{"formula": "Cu1 Ta2 W2", "sg": "I4/mmm, tetragonal", "xc": "PBEsol", "resistivity at 300 K [μΩ cm]": 28.7}
{"formula": "Al1 Au1 N2 Zr4", "sg": "P6̄m2, hexagonal", "xc": "HSE06", "remark": "without LO-TO splitting", "top optical phonon [cm⁻¹]": 515}